DFT results

* TiSnS3Se [Pm, monoclinic], 2D sheet, 2 layers: PBE+D3(BJ) cleavage energy 0.41 J m-2
* ordered W0.75Mo0.25Se2 [P-6m2, hexagonal]: rVV10 lattice parameter a 3.353 Å, cell parameter along the c axis 26.34 Å
* Ni2PAs [P3m1], neutral Ni interstitial, 36-atom cell: DFT-PBEsol near-Fermi-level density of states (DOS, window half-width ≈ 0.4 eV) 0.499 states/eV per atom
* Cu4Zn [I4/m, tetragonal], Au_Zn, 16.7% Au: DFT-PBEsol near-Fermi-level density of states (DOS, window half-width ≈ 0.4 eV) 0.302 states/eV per atom